r2SCAN predicts that CSi in P6_3mc (4H, equibiaxial tensile strain in the (10-10) plane, out-of-plane stress relaxed) (remark: not checked against measurements; in r2SCAN an instability sets in before the peak) has an ideal biaxial tensile strength σid (first peak in true stress) of 47.1 GPa, a biaxial engineering strain ε_peak corresponding to the peak stress of 18 % and an ideal-strength-to-biaxial-modulus ratio of 0.081.